First-principles data

Q: What does PBE+D3(BJ) give for GaAl4As5 (space group I-4) (remark: doubtful: it includes the strain energy of another functional's geometry)?
A: The E_f is -0.41 eV/atom.

Task: estimate the PET-OMAD-S (machine-learned potential) result for AlGaP2 (space group P3m1).
Answer: E_f -0.48 eV/atom

Task: estimate the PBE+rVV10L result for CdI2-type SnSe2 (remark: doubtful: it includes the strain energy of another functional's geometry).
Answer: E_f -0.36 eV/atom
In the lab, it shows a formation enthalpy of -124.7 kJ/mol, or -0.4308 eV/atom (298 K).

Task: estimate the rSCAN result for KLaHfTiO6 (space group F-43m).
Answer: E_f -3.37 eV/atom